Relaxed structures from a DFT study of the reaction W(CH3)6* → W(CH2)(CH3)5* + H* on Si-terminated tetragonal WSi2(112) precovered with 6.4 Cl per nm²

They can include metastable forms and reference structures, such as a clean host or a free molecule. Learned potentials proposed many of the starting structures, and made any amorphous part.

A slab (Cl8Si60W24), relaxed in rev-vdW-DF2 with the first 48 atoms held:
92
Lattice="12.8777 0 0 -3.2607 9.6582 0 0 0 27.5" pbc="T T F"
Si 3.079 3.092 6
Si 9.518 3.092 6
Si -0.154 6.311 6
Si 6.285 6.311 6
Si 3.051 9.531 6
Si 9.49 9.531 6
Si 5.51 2.3 6.67
Si 11.949 2.3 6.67
Si 2.276 5.519 6.67
Si 8.715 5.519 6.67
Si -0.957 8.739 6.67
Si 5.482 8.739 6.67
W 1.479 1.485 7.322
W 7.918 1.485 7.322
W 4.685 4.705 7.322
W 11.124 4.705 7.322
W 1.451 7.924 7.322
W 7.89 7.924 7.322
Si 3.887 0.671 7.973
Si 10.326 0.671 7.973
Si 0.654 3.89 7.973
Si 7.093 3.89 7.973
Si 3.86 7.109 7.973
Si 10.299 7.109 7.973
Si 3.085 3.098 8.643
Si 9.524 3.098 8.643
Si -0.148 6.317 8.643
Si 6.29 6.317 8.643
Si 3.057 9.537 8.643
Si 9.496 9.537 8.643
W 5.493 2.283 9.294
W 11.932 2.283 9.294
W 2.26 5.503 9.294
W 8.699 5.503 9.294
W -0.973 8.722 9.294
W 5.465 8.722 9.294
Si 1.462 1.468 9.946
Si 7.901 1.468 9.946
Si 4.668 4.688 9.946
Si 11.107 4.688 9.946
Si 1.435 7.907 9.946
Si 7.874 7.907 9.946
Si 3.893 0.676 10.616
Si 10.332 0.676 10.616
Si 0.66 3.896 10.616
Si 7.099 3.896 10.616
Si 3.866 7.115 10.616
Si 10.304 7.115 10.616
W 3.07 3.087 11.237
W 9.51 3.098 11.246
W 3.041 9.521 11.234
W -0.148 6.313 11.26
W 6.29 6.302 11.258
W 9.491 9.532 11.268
Si 2.284 5.51 11.87
Si 8.711 5.516 11.881
Si 5.479 8.746 11.87
Si -0.953 8.761 11.886
Si 5.508 2.282 12.012
Si 11.945 2.288 12.005
Si 1.464 1.488 12.78
Si 7.885 1.469 12.799
Si 4.68 4.67 12.776
Si 11.119 4.686 12.759
Si 1.446 7.902 12.779
Si 7.885 7.898 12.778
W 10.324 0.66 13.139
W 3.881 7.129 13.124
W 10.317 7.141 13.135
W 3.912 0.677 13.205
W 7.15 3.937 13.19
W 0.707 3.956 13.188
Si 9.562 3.041 13.833
Si 3.08 3.087 13.82
Si -0.191 6.294 13.834
Si 6.248 6.271 13.838
Si 3.08 9.483 13.832
Si 9.514 9.512 13.876
Si 8.941 5.443 14.48
Si 2.388 5.57 14.479
Si -0.877 8.727 14.518
Si 5.602 8.681 14.483
Si 11.333 1.236 15.428
Cl -0.122 3.136 15.404
Si 4.671 1.422 15.461
Cl 6.303 3.054 15.458
Cl 8.894 5.462 16.565
Cl 2.294 5.694 16.551
Cl -1.057 8.533 16.589
Cl 5.617 8.545 16.569
Cl 5.638 0.119 16.803
Cl 3.361 2.385 16.801
